Relaxed structures from a DFT study of interstitial Li in YAl3N4 (Cm)

They can include metastable forms and reference structures, such as a clean host or a free molecule. Learned potentials proposed many of the starting structures, and made any amorphous part.

A periodic cell (Al27LiN36Y9, charge +1), relaxed in r2SCAN with forces of up to 0.31 eV/Å left:
73
Lattice="0 -9.8123 0 9.1326 0 5.0285 -8.6343 -4.9061 5.0669" pbc="T T T"
N -0.24 -8.161 1.255
N 0.038 -4.886 1.36
N 0.038 -1.62 1.364
Al 1.463 -8.157 2.006
Al 1.776 -4.953 2.058
Al 1.777 -1.552 2.056
Al -1.388 -11.416 2.503
Al -1.386 -4.898 2.501
Al -1.491 -8.157 2.562
N -1.211 -3.251 3.448
N -1.312 -9.805 3.529
N 4.9 -8.16 3.53
N -1.314 -6.508 3.527
N 4.843 -4.848 3.524
N 4.846 -1.659 3.528
N 1.268 -11.396 3.929
N 1.153 -8.159 3.879
N 1.266 -4.92 3.931
N -4.673 -13.064 4.043
N -4.723 -9.814 3.969
N 7.14 -9.827 3.977
N -4.721 -6.497 3.967
N 7.138 -6.491 3.975
Al -5.647 -11.433 4.448
Al -5.648 -4.88 4.445
Al 0.421 -3.252 4.403
Al 0.335 -9.791 4.476
Al -5.553 -8.155 4.473
Al 0.335 -6.529 4.474
Al 6.389 -4.773 4.653
Al 6.392 -1.734 4.656
Al 6.448 -8.159 4.769
Y 3.156 -8.161 4.881
Y 3.21 -11.425 5
Y -8.593 -4.929 5.049
Y 3.211 -4.888 4.999
Y -2.652 -3.252 5.035
Y -8.593 -11.4 5.053
Y -2.824 -9.822 5.125
Y -8.539 -8.149 5.101
Y -2.823 -6.497 5.126
N -6.243 -14.611 6.311
N -6.239 -11.512 6.311
N 3.346 -9.751 6.294
N 3.345 -6.565 6.291
N -2.388 -11.465 6.405
N -2.555 -8.16 6.431
N -2.39 -4.852 6.405
N 0.192 -3.254 6.435
N 3.389 -3.251 6.356
N 0.138 -9.758 6.495
N -5.84 -8.159 6.545
N 0.14 -6.559 6.493
Li -4.882 -13.076 6.59
N 5.995 -11.436 6.582
N 5.942 -8.157 6.629
N 5.996 -4.878 6.58
Al -0.651 -11.426 7.059
Al -0.65 -4.894 7.061
Al 4.987 -9.792 7.155
Al -0.84 -8.159 7.158
Al 4.987 -6.521 7.153
Al 5.029 -3.251 7.182
Al 1.89 -9.76 7.432
Al 1.89 -6.559 7.431
Al 1.891 -3.25 7.418
Al -4.02 -8.158 7.559
Al -3.164 -11.395 8.014
Al -3.159 -4.925 8.019
N 1.928 -4.893 8.347
N 1.926 -11.423 8.352
N 2.005 -8.159 8.446
N -1.33 -8.159 9.079

A periodic cell (Al27LiN36Y9, charge -1), relaxed in r2SCAN with forces of up to 0.22 eV/Å left:
73
Lattice="0 -9.8123 0 9.1326 0 5.0285 -8.6343 -4.9061 5.0669" pbc="T T T"
N -0.261 -8.173 1.223
N 0.007 -4.952 1.265
N 0.008 -1.58 1.267
Al 1.445 -8.171 1.93
Al 1.76 -5.027 1.949
Al 1.761 -1.504 1.951
Al -1.39 -11.416 2.454
Al -1.389 -4.927 2.455
Al -1.493 -8.173 2.562
N -1.188 -3.265 3.366
N -1.32 -9.831 3.534
N 4.854 -8.176 3.49
N -1.32 -6.516 3.532
N 4.784 -4.845 3.523
N 4.786 -1.691 3.522
N 1.143 -8.171 3.822
N 1.292 -4.987 3.781
N 1.295 -1.544 3.783
N -4.696 -9.833 4.02
N -4.696 -6.512 4.019
N 7.25 -3.268 4.048
N -4.623 -13.077 4.132
Al 0.504 -3.266 4.146
N 6.854 -9.881 4.368
Al 0.348 -9.803 4.411
Al 0.348 -6.541 4.41
N 6.845 -6.465 4.381
Al -5.636 -11.451 4.47
Al -5.535 -8.172 4.491
Al -5.634 -4.892 4.471
Y 3.137 -8.172 4.838
Al 6.287 -4.757 4.769
Al 6.29 -1.776 4.765
Al 6.303 -8.174 4.926
Y 3.148 -4.877 5.012
Y -2.561 -3.262 5.047
Y 3.153 -1.65 5.013
Y -8.555 -8.173 5.072
Y -2.786 -9.865 5.174
Y -2.782 -6.479 5.173
N 0.474 -3.269 6.01
N -6.224 -14.598 6.282
N -6.223 -11.556 6.281
N 3.375 -9.756 6.267
N 3.374 -6.585 6.264
N -2.548 -8.172 6.44
N 3.43 -3.264 6.393
N -2.253 -11.509 6.476
N 0.196 -9.787 6.454
N -5.876 -8.172 6.487
N 0.193 -6.557 6.454
N -2.258 -4.834 6.473
Li -4.862 -13.078 6.614
N 5.954 -11.488 6.689
N 5.954 -4.853 6.694
N 5.894 -8.174 6.78
Al -0.439 -11.628 6.91
Al -0.445 -4.717 6.912
Al 4.982 -9.824 7.202
Al -0.83 -8.173 7.167
Al 4.982 -6.52 7.2
Al 5.02 -3.265 7.275
Al 1.93 -9.765 7.418
Al 1.929 -6.578 7.416
Al 1.878 -3.265 7.42
Al -4.05 -8.174 7.56
Al -3.082 -11.41 8.097
Al -3.084 -4.939 8.094
N 2.013 -11.41 8.325
N 2.012 -4.934 8.326
N 2.027 -8.171 8.43
Y 0.395 -11.46 9.909
Y 0.401 -4.885 9.909

A periodic cell (Al27LiN36Y9, charge -1), relaxed in r2SCAN with forces of up to 0.14 eV/Å left:
73
Lattice="0 -9.8123 0 9.1326 0 5.0285 -8.6343 -4.9061 5.0669" pbc="T T T"
N 0.212 -8.35 1.24
N 0.099 -4.818 1.153
N 0.009 -1.68 1.186
Al 1.798 -4.841 1.944
Al 1.93 -8.306 1.969
Al 1.682 -1.733 1.975
Al -1.332 -8.289 2.286
Al -1.328 -4.89 2.307
Al -1.354 -1.672 2.425
N -1.172 -6.596 3.053
N -1.23 -9.843 3.416
N 4.704 -8.098 3.437
N -1.221 -3.337 3.415
N 4.801 -1.59 3.448
N 4.787 -4.956 3.503
N 1.412 -8.323 3.776
N 1.266 -4.98 3.827
N 1.212 -1.72 3.853
N -4.577 -9.85 3.973
N 7.275 -6.53 4.006
N -4.542 -3.258 3.986
N 7.069 -9.702 4.062
Al 0.388 -6.73 4.112
N -4.526 -6.614 4.075
N 6.849 -3.291 4.277
Al 0.417 -9.852 4.367
Al 0.385 -3.365 4.417
Al -5.471 -11.459 4.462
Al -5.524 -8.262 4.485
Al 6.293 -8.1 4.521
Al -5.383 -4.906 4.54
Al 6.311 -5.024 4.688
Al 6.293 -1.524 4.682
Y -2.411 -6.456 4.877
Y 3.166 -1.677 4.9
Y 3.168 -4.944 4.987
Y -2.634 -13.009 5.084
Y -8.531 -11.506 5.086
Y -2.676 -9.694 5.095
Y 3.201 -8.179 5.067
N 3.403 -9.896 6.29
N -6.026 -8.163 6.345
N 3.379 -3.275 6.301
N -2.522 -11.352 6.425
N 0.207 -9.79 6.423
N -2.395 -7.999 6.4
N 3.372 -6.522 6.413
N -2.518 -4.903 6.377
N -5.823 -11.464 6.459
N 5.971 -8.197 6.498
Al -0.467 -7.857 6.52
Li -4.555 -6.922 6.46
N -5.697 -5.019 6.52
N 0.122 -3.298 6.55
N 5.999 -11.436 6.61
N 5.975 -4.956 6.601
Al 5.05 -9.842 7.142
Al 5.057 -3.282 7.133
Al -0.813 -11.391 7.17
Al 5.064 -6.575 7.191
Al -0.901 -4.91 7.306
Al 1.953 -9.855 7.435
Al -4.051 -11.399 7.495
Al 1.956 -3.28 7.484
Al -3.92 -14.651 7.584
N 0.149 -6.47 7.617
Al 2.014 -6.516 7.669
Al -3.112 -8.203 8.051
N 2.052 -11.46 8.444
N 2.146 -8.268 8.4
N 2.233 -4.834 8.534
Y 0.388 -8.144 9.75
Y 0.505 -4.987 9.87

A periodic cell (Al54LiN72Y18, charge +1), relaxed in r2SCAN:
145
Lattice="-6.4205 -3.2708 -10.0826 -5.9223 -11.4476 0.0128 -11.8446 6.5415 0.0256" pbc="T T T"
Y -12.304 -4.901 -10.058
Y -18.317 -9.773 -10.034
Y -18.297 -3.296 -10.004
Y -12.292 -1.61 -10.035
Y -18.292 -0.05 -10.043
N -12.467 -13.091 -8.785
N -21.713 -8.1 -8.756
N -21.706 -4.995 -8.757
N -12.236 -9.769 -8.732
N -17.938 -8.132 -8.718
N -12.155 -6.544 -8.717
N -17.91 -4.945 -8.713
N -12.191 -3.269 -8.714
N -18.07 -1.668 -8.668
N -12.191 0.056 -8.696
N -18.192 1.582 -8.717
N -15.405 -9.832 -8.587
N -9.498 -8.216 -8.594
N -15.313 -6.543 -8.605
N -9.547 -4.919 -8.612
N -15.366 -3.238 -8.565
N -9.617 -1.636 -8.602
N -15.425 0.044 -8.555
Li -20.379 -6.553 -8.501
Al -16.209 -8.174 -8.052
Al -10.808 -13.087 -8.032
Al -10.522 -9.869 -8.024
Al -10.467 -6.568 -7.975
Al -16.187 -4.901 -8.04
Al -10.503 -3.29 -7.963
Al -16.472 1.694 -8.009
Al -16.366 -1.605 -7.934
Al -10.492 0.008 -7.95
Al -13.671 -9.83 -7.608
Al -13.591 -6.549 -7.581
Al -7.802 -4.915 -7.627
Al -13.632 -3.249 -7.583
Al -19.576 -1.641 -7.584
Al -7.905 -1.642 -7.624
Al -13.659 0.018 -7.584
Al -18.733 -8.234 -7.116
Al -18.728 -4.853 -7.123
N -13.581 -11.449 -6.624
N -13.572 -8.188 -6.608
N -7.638 -6.554 -6.633
N -13.57 -4.905 -6.606
N -7.707 -3.281 -6.627
N -13.516 -1.618 -6.607
N -19.292 -6.54 -6.539
N -19.34 -3.222 -6.527
N -13.42 1.589 -6.508
N -5.214 -1.639 -6.157
N -11.06 -9.833 -6.13
N -17.058 -8.213 -6.083
N -11.075 -6.559 -6.105
N -17.053 -4.869 -6.083
N -11.074 -3.301 -6.094
N -10.989 -0.052 -6.053
N -17.011 1.679 -6.126
N -16.897 -1.562 -6.048
Al -11.967 -11.446 -5.604
Al -11.945 -8.2 -5.588
Al -6.022 -6.498 -5.613
Al -11.949 -4.925 -5.572
Al -6.081 -3.265 -5.616
Al -11.916 -1.662 -5.57
Al -17.806 -3.097 -5.422
Al -11.887 1.475 -5.398
Al -17.786 -6.543 -5.335
Y -9.117 -9.821 -5.061
Y -21.003 -6.543 -5.121
Y -15.075 1.657 -5.066
Y -15.066 -8.214 -5.009
Y -9.136 -6.559 -5.027
Y -15.065 -4.889 -5.002
Y -9.159 -3.279 -4.985
Y -14.969 -1.604 -4.963
Y -9.063 -0.011 -4.966
N -8.98 -11.488 -3.74
N -8.997 -8.202 -3.683
N -14.929 -6.559 -3.697
N -8.997 -4.937 -3.673
N -14.891 0.07 -3.666
N -14.903 3.305 -3.727
N -12.247 -8.182 -3.551
N -6.329 -6.528 -3.588
N -14.889 -3.275 -3.648
N -6.325 -3.272 -3.574
N -8.977 -1.645 -3.636
N -6.327 0.002 -3.577
N -8.989 1.645 -3.63
N -18.136 -6.558 -3.462
N -12.249 -4.917 -3.533
N -18.167 -3.252 -3.516
N -12.244 -1.637 -3.521
N -12.206 1.618 -3.468
Al -7.284 -4.912 -2.951
Al -7.3 -11.45 -2.923
Al -7.296 -8.159 -2.921
Al -13.217 -6.552 -2.925
Al -13.198 -3.282 -2.889
Al -7.26 -1.637 -2.927
Al -13.213 0.003 -2.879
Al -7.266 1.642 -2.909
Al -13.23 3.26 -2.91
Al -10.472 -8.195 -2.562
Al -10.468 -4.938 -2.562
Al -16.408 -3.259 -2.571
Al -4.536 -3.266 -2.609
Al -16.406 0.022 -2.589
Al -4.531 -0.012 -2.605
Al -16.363 -6.55 -2.515
Al -10.461 -1.619 -2.547
Al -10.445 1.636 -2.495
N -16.29 -1.62 -1.656
N -10.338 -9.835 -1.592
N -10.376 -6.562 -1.551
N -16.29 -4.889 -1.639
N -4.429 -4.898 -1.612
N -10.307 -3.279 -1.605
N -4.42 -1.641 -1.618
N -10.346 -0.004 -1.514
N -10.334 3.278 -1.532
N -7.848 -8.174 -1.07
N -13.808 -6.525 -1.068
N -7.855 -4.919 -1.087
N -7.818 -1.625 -1.058
N -1.931 -0.012 -1.095
N -13.791 3.252 -1.067
N -13.756 -3.27 -0.983
N -13.788 -0.016 -1.035
N -7.818 1.649 -1.037
Al -8.715 -9.819 -0.552
Al -8.733 -6.56 -0.559
Al -14.736 -4.898 -0.552
Al -2.831 -4.922 -0.567
Al -8.682 -3.269 -0.599
Al -14.735 -1.634 -0.555
Al -2.814 -1.642 -0.575
Al -8.702 0.014 -0.529
Al -8.726 3.281 -0.517
Y -5.884 -8.153 0.009
Y -5.933 -4.886 -0.002
Y -11.756 -3.262 -0.012
Y -11.818 6.506 0.022

A periodic cell (Al27LiN36Y9, charge +1), relaxed in r2SCAN with forces of up to 0.12 eV/Å left:
73
Lattice="0 -9.8123 0 9.1326 0 5.0285 -8.6343 -4.9061 5.0669" pbc="T T T"
Y 0.012 -9.787 0.023
Y 0.012 -3.299 0.022
N 0.159 -1.637 1.334
N 0.176 -8.104 1.369
N 0.177 -4.982 1.368
Al 1.953 -8.246 2.056
Al 1.953 -4.835 2.054
Al 1.864 -1.634 2.08
Al -1.374 -8.208 2.449
Al -1.374 -4.883 2.449
Al -1.333 -1.639 2.445
Li 0.447 -6.543 2.474
N -1.2 -9.821 3.423
N 4.707 -8.187 3.412
N 4.706 -4.903 3.411
N -1.201 -3.27 3.424
N 4.73 -1.639 3.437
N -1.163 -6.545 3.464
N 1.28 -8.132 3.94
N -4.643 -6.538 3.95
N 1.278 -4.944 3.941
N 1.298 -1.633 3.944
N -4.627 -9.807 3.965
N -4.628 -3.271 3.965
Al 6.314 -8.176 4.448
Al 6.313 -4.903 4.448
Al -5.51 -11.446 4.467
Al 0.41 -9.804 4.455
Al -5.512 -8.176 4.466
Al -5.513 -4.903 4.467
Al 0.41 -3.275 4.456
Al 6.334 -1.634 4.473
Al 0.407 -6.54 4.684
Y -2.695 -9.807 5.044
Y 3.22 -8.175 5.03
Y -2.715 -6.543 5.036
Y 3.218 -4.91 5.027
Y -2.695 -3.279 5.043
Y 3.225 -1.636 5.038
N -2.566 -11.45 6.378
N 3.365 -9.804 6.379
N -2.546 -8.167 6.394
N 3.343 -6.542 6.384
N -2.547 -4.919 6.394
N 3.364 -3.282 6.378
N -5.81 -11.447 6.53
N 0.11 -9.807 6.502
N 6.027 -8.171 6.495
N -5.788 -8.148 6.512
N -5.788 -4.933 6.512
N 6.026 -4.91 6.494
N 0.109 -3.275 6.504
N 6.032 -1.635 6.499
N 0.111 -6.541 6.593
Al -0.863 -11.446 7.107
Al 5.064 -9.816 7.125
Al 5.051 -6.54 7.116
Al 5.063 -3.267 7.124
Al -0.859 -8.189 7.165
Al -0.86 -4.893 7.165
Al -4.03 -11.451 7.504
Al 1.884 -9.808 7.482
Al -4.013 -8.165 7.513
Al 1.897 -6.545 7.536
Al -4.014 -4.925 7.514
Al 1.884 -3.282 7.482
N 2.025 -11.451 8.448
N 1.994 -8.189 8.5
N 1.993 -4.901 8.5
N -1.416 -14.708 9.026
N -1.455 -11.445 8.978
N -1.416 -8.183 9.026
Y 0.488 -11.449 9.982

A periodic cell (Al27LiN36Y9, charge +1), relaxed in r2SCAN with forces of up to 0.17 eV/Å left:
73
Lattice="0 -9.8123 0 9.1326 0 5.0285 -8.6343 -4.9061 5.0669" pbc="T T T"
Y -0.024 -0.05 0.032
N 0.271 -4.989 1.348
N 0.146 -8.2 1.35
Li -2.051 -6.191 1.363
N 0.146 -1.69 1.378
Al 2.023 -4.925 2.028
Al 1.855 -8.211 2.091
Al 1.857 -1.644 2.108
Al -1.254 -8.237 2.537
Al -1.328 -1.667 2.492
Al -0.477 -4.88 2.974
N 4.622 -4.906 3.31
N 4.738 -8.175 3.42
N 4.706 -1.623 3.418
N -1.204 -9.852 3.484
N -1.108 -6.567 3.485
N -1.085 -3.24 3.551
N -4.638 -3.295 3.938
N 7.14 -3.269 3.932
N 1.347 -11.416 4.006
N -4.627 -9.794 3.998
N 1.288 -8.217 3.975
N -4.715 -6.538 3.955
N 7.232 -6.495 4.049
N 1.198 -4.907 3.969
Al -5.487 -11.457 4.436
Al 6.201 -4.874 4.385
Al 0.41 -9.835 4.517
Al -5.565 -8.175 4.511
Al 6.327 -8.169 4.467
Al -5.557 -4.899 4.498
Al 6.302 -1.628 4.455
Al 0.446 -6.651 4.638
Al 0.468 -3.146 4.657
Y -8.492 -11.498 5.025
Y 3.226 -8.209 5.012
Y -2.745 -6.522 4.972
Y -2.704 -3.268 5.026
Y 3.269 -11.399 5.076
Y -2.709 -9.818 5.099
Y 3.239 -4.92 5.051
Y 9.037 -3.337 5.081
N 5.629 -4.949 6.265
N -2.538 -11.476 6.428
N 3.379 -9.763 6.434
N -2.572 -8.124 6.361
N 3.16 -6.593 6.359
N -2.576 -4.913 6.359
N 3.265 -3.258 6.353
N -5.792 -11.502 6.49
N 0.091 -9.801 6.538
N -5.798 -8.157 6.525
N 6.042 -8.101 6.549
N -5.823 -4.914 6.533
N 6.018 -1.652 6.521
N 0.095 -13.066 6.593
N 0.067 -6.546 6.574
Al 4.826 -6.522 7.128
Al 4.992 -3.319 7.083
Al -0.862 -11.431 7.195
Al 5.081 -9.783 7.169
Al -0.899 -8.164 7.158
Al -0.897 -4.904 7.158
Al -4.053 -11.48 7.476
Al 1.874 -9.781 7.512
Al -4.052 -8.138 7.474
Al -4.041 -4.907 7.494
Al 1.856 -3.278 7.512
Al 1.791 -6.555 7.555
N 2.051 -11.437 8.439
N 1.959 -4.894 8.517
N 1.929 -8.186 8.561
N -1.444 -14.71 9.021

A periodic cell (Al27LiN36Y9, charge +1), relaxed in HSE06 with forces of up to 0.14 eV/Å left:
73
Lattice="0 -9.8123 0 9.1326 0 5.0285 -8.6343 -4.9061 5.0669" pbc="T T T"
N -0.251 -8.161 1.252
N 0.032 -4.887 1.354
N 0.033 -1.62 1.357
Al 1.447 -8.155 2.006
Al 1.772 -4.953 2.049
Al 1.773 -1.549 2.048
Al -1.386 -11.419 2.503
Al -1.386 -4.902 2.502
Al -1.493 -8.161 2.566
N -1.316 -9.81 3.534
N 4.901 -8.161 3.532
N -1.318 -6.511 3.532
N 4.846 -4.849 3.532
N -1.211 -3.254 3.452
N 4.849 -1.661 3.533
N 1.276 -11.392 3.924
N 1.162 -8.155 3.884
N 1.275 -4.917 3.926
N -4.717 -9.814 3.973
N 7.137 -9.825 3.973
N -4.717 -6.498 3.972
N 7.136 -6.49 3.973
N -4.669 -13.064 4.051
Al -5.653 -11.434 4.445
Al -5.654 -4.88 4.444
Al 0.427 -3.249 4.396
Al 0.336 -9.788 4.472
Al -5.554 -8.156 4.474
Al 0.335 -6.523 4.47
Al 6.392 -4.768 4.66
Al 6.395 -1.737 4.661
Al 6.449 -8.157 4.772
Y 3.165 -8.159 4.888
Y 3.216 -4.889 5.001
Y -2.647 -3.253 5.039
Y 3.217 -1.614 5
Y -8.602 -11.399 5.051
Y -2.818 -9.821 5.127
Y -8.542 -8.155 5.099
Y -2.818 -6.498 5.126
Y -8.599 -4.925 5.051
N -6.255 -14.604 6.305
N -6.253 -11.519 6.304
N 3.346 -9.753 6.289
N 3.344 -6.564 6.289
N -2.386 -11.465 6.402
N -2.555 -8.159 6.428
N -2.387 -4.855 6.402
N 0.199 -3.251 6.431
N 3.391 -3.251 6.351
N 0.144 -9.756 6.493
N -5.843 -8.157 6.546
N 0.144 -6.559 6.491
Li -4.896 -13.072 6.597
N 5.994 -11.439 6.584
N 5.94 -8.157 6.63
N 5.995 -4.877 6.584
Al -0.645 -11.424 7.051
Al -0.644 -4.892 7.051
Al 4.986 -9.795 7.156
Al -0.839 -8.157 7.155
Al 4.985 -6.52 7.155
Al 5.029 -3.251 7.187
Al 1.895 -9.762 7.434
Al 1.893 -6.559 7.436
Al 1.896 -3.253 7.418
Al -4.014 -8.16 7.562
Al -3.161 -11.394 8.013
Al -3.159 -4.927 8.013
N 1.92 -11.425 8.353
N 1.919 -4.893 8.353
N 2.001 -8.16 8.451
N -1.326 -8.159 9.078

A periodic cell (Al27LiN36Y9, charge -1), relaxed in HSE06:
73
Lattice="0 -9.8123 0 9.1326 0 5.0285 -8.6343 -4.9061 5.0669" pbc="T T T"
N -0.27 -8.173 1.215
N 0.003 -4.955 1.259
N 0.004 -1.577 1.261
Al 1.433 -8.171 1.924
Al 1.757 -5.028 1.946
Al 1.758 -1.502 1.948
Al -1.387 -11.419 2.456
Al -1.386 -4.929 2.456
Al -1.49 -8.176 2.564
N -1.188 -3.267 3.373
N -1.318 -9.834 3.538
N 4.855 -8.174 3.492
N -1.319 -6.517 3.536
N 4.787 -4.842 3.528
N 4.789 -1.692 3.527
N 1.151 -8.171 3.821
N 1.301 -4.988 3.78
N 1.303 -1.543 3.784
N -4.692 -9.832 4.021
N -4.692 -6.512 4.019
N -4.623 -13.078 4.134
Al 0.508 -3.265 4.144
N 7.261 -3.266 4.051
N 6.856 -9.882 4.369
Al 0.352 -9.801 4.411
Al 0.352 -6.541 4.409
N 6.849 -6.459 4.379
Al -5.641 -11.451 4.469
Al -5.539 -8.171 4.492
Al -5.64 -4.892 4.47
Y 3.14 -8.171 4.842
Al 6.289 -4.752 4.775
Al 6.291 -1.778 4.771
Al 6.314 -8.172 4.926
Y 3.154 -4.88 5.008
Y -2.567 -3.264 5.045
Y 3.158 -1.647 5.009
Y -8.552 -8.172 5.076
Y -2.784 -9.864 5.172
Y -2.779 -6.481 5.171
N 0.471 -3.268 6.017
N -6.233 -14.594 6.279
N -6.232 -11.56 6.279
N 3.373 -9.758 6.263
N 3.373 -6.583 6.261
N -2.547 -8.172 6.436
N 3.435 -3.263 6.38
N -2.262 -11.508 6.468
N 0.195 -9.789 6.457
N -5.879 -8.172 6.486
N 0.193 -6.555 6.456
N -2.265 -4.835 6.466
Li -4.872 -13.078 6.63
N 5.955 -11.489 6.696
N 5.956 -4.852 6.7
N 5.896 -8.173 6.782
Al -0.447 -11.627 6.906
Al -0.451 -4.719 6.906
Al 4.981 -9.824 7.201
Al -0.829 -8.172 7.167
Al 4.982 -6.519 7.199
Al 5.019 -3.265 7.276
Al 1.931 -9.769 7.419
Al 1.931 -6.579 7.418
Al 1.895 -3.267 7.418
Al -4.043 -8.174 7.564
Al -3.077 -11.408 8.096
Al -3.08 -4.938 8.093
N 2.004 -11.415 8.327
N 2.003 -4.934 8.329
N 2.02 -8.174 8.433
Y 0.391 -11.465 9.904
Y 0.394 -4.881 9.905

A periodic cell (Al27LiN36Y9, net moment 1 μB), relaxed in HSE06 with forces of up to 0.20 eV/Å left:
73
Lattice="0 -9.8123 0 9.1326 0 5.0285 -8.6343 -4.9061 5.0669" pbc="T T T"
N -0.258 -8.173 1.275
N 0 -4.912 1.344
N 0.001 -1.624 1.344
Al 1.444 -8.171 2.02
Al 1.749 -4.954 2.031
Al 1.749 -1.577 2.031
Al -1.393 -11.422 2.514
Al -1.393 -4.924 2.514
Al -1.519 -8.173 2.575
Al 4.541 -3.267 2.614
N -1.203 -3.267 3.447
N 4.931 -8.174 3.535
N 4.921 -4.929 3.541
N 4.922 -1.607 3.542
N -1.351 -9.811 3.557
N -1.351 -6.536 3.556
N 1.234 -11.374 3.901
N 1.167 -8.17 3.893
N 1.233 -4.966 3.902
N -4.716 -9.832 3.958
N 7.187 -9.813 3.978
N -4.718 -6.51 3.957
N 7.187 -6.53 3.979
N -4.669 -13.076 4.056
Al -5.653 -11.444 4.431
Al -5.58 -8.172 4.432
Al -5.653 -4.897 4.43
Al 0.449 -3.265 4.37
Al 0.318 -9.792 4.47
Al 0.318 -6.55 4.471
Al 6.43 -4.797 4.671
Al 6.429 -1.735 4.672
Al 6.48 -8.172 4.788
Y 3.19 -8.171 4.889
Y 3.22 -4.852 4.913
Y 3.22 -1.676 4.913
Y -2.637 -3.267 5.027
Y -8.575 -11.418 5.055
Y -8.495 -8.175 5.104
Y -8.576 -4.928 5.056
Y -2.848 -9.826 5.172
Y -2.847 -6.52 5.17
N -6.267 -14.618 6.289
N -6.266 -11.536 6.29
N 3.346 -9.789 6.264
N 3.343 -6.554 6.261
N -2.347 -11.493 6.396
N -5.952 -8.172 6.409
N -2.348 -4.855 6.395
N 0.233 -3.266 6.409
N 3.413 -3.265 6.354
N 0.135 -9.765 6.485
N -2.608 -8.173 6.488
N 0.135 -6.578 6.485
Li -4.907 -13.08 6.584
N 6.008 -11.45 6.591
N 5.932 -8.172 6.625
N 6.008 -4.893 6.591
Al -0.604 -11.445 7.035
Al -0.605 -4.899 7.035
Al 4.973 -9.822 7.141
Al 4.972 -6.52 7.14
Al -0.863 -8.172 7.176
Al 5.036 -3.265 7.177
Al 1.896 -9.777 7.399
Al 1.896 -6.567 7.398
Al 1.923 -3.266 7.397
Al -3.091 -11.437 8.022
Al -3.091 -4.911 8.022
N 1.92 -11.438 8.338
N 1.92 -4.907 8.339
N 1.986 -8.172 8.395
N -1.3 -8.172 9.101

A periodic cell (Al27LiN36Y9, charge +1), relaxed in DD-RSH-CAM with forces of up to 0.25 eV/Å left:
73
Lattice="0 -9.8123 0 9.1326 0 5.0285 -8.6343 -4.9061 5.0669" pbc="T T T"
N -0.25 -8.156 1.25
N 0.027 -4.883 1.354
N 0.028 -1.626 1.351
Al 1.443 -8.158 2.004
Al 1.762 -4.953 2.05
Al 1.762 -1.549 2.051
Al -1.384 -11.418 2.502
Al -1.386 -4.895 2.503
Al -1.492 -8.156 2.559
N -1.317 -9.805 3.531
N 4.906 -8.159 3.537
N -1.315 -6.508 3.532
N 4.853 -4.85 3.534
N -1.219 -3.25 3.46
N 4.852 -1.655 3.535
N 1.273 -11.397 3.928
N 1.167 -8.158 3.882
N 1.272 -4.92 3.927
N -4.67 -13.062 4.05
N -4.715 -9.816 3.974
N 7.145 -9.827 3.986
N -4.715 -6.499 3.974
N 7.142 -6.493 3.985
Al -5.657 -11.434 4.444
Al -5.653 -4.879 4.441
Al 0.42 -3.253 4.392
Al 0.335 -9.789 4.463
Al -5.552 -8.158 4.47
Al 0.336 -6.529 4.465
Al 6.394 -4.77 4.659
Al 6.391 -1.736 4.66
Al 6.449 -8.16 4.773
Y 3.167 -8.159 4.886
Y 3.213 -4.892 4.995
Y -2.655 -3.254 5.046
Y 3.214 -1.614 4.996
Y -8.597 -11.388 5.053
Y -2.82 -9.818 5.127
Y -8.542 -8.167 5.098
Y -2.819 -6.5 5.125
Y -8.599 -4.921 5.057
N -6.266 -14.607 6.297
N -6.266 -11.52 6.301
N 3.343 -9.755 6.287
N 3.347 -6.563 6.284
N 3.389 -3.253 6.343
N -2.381 -11.462 6.402
N -2.552 -8.159 6.423
N -2.383 -4.858 6.403
N 0.199 -3.253 6.435
N 0.146 -9.759 6.492
N -5.848 -8.156 6.548
N 0.145 -6.56 6.495
Li -4.913 -13.072 6.602
N 5.993 -11.439 6.587
N 5.938 -8.158 6.632
N 5.993 -4.875 6.585
Al -0.643 -11.425 7.047
Al -0.644 -4.894 7.048
Al 4.979 -9.795 7.156
Al -0.841 -8.16 7.156
Al 4.981 -6.52 7.157
Al 5.023 -3.252 7.184
Al 1.897 -9.761 7.435
Al 1.9 -6.555 7.431
Al 1.9 -3.252 7.415
Al -3.999 -8.159 7.564
Al -3.138 -11.395 8.02
Al -3.136 -4.923 8.024
N 1.921 -11.425 8.353
N 2.005 -8.156 8.449
N 1.922 -4.891 8.353
N -1.327 -8.157 9.083
